Computed values

Zn4TeSeCl4 (space group C2/m, monoclinic) was studied in HSE06+D3(BJ) (remark: doubtful: it relaxed to a cell whose proportions differ from the given one's by over 8%), where its energy of mixing from Zn2SeCl2 and Zn2TeCl2 in the P-3m1 structure equals 12.87 meV/atom.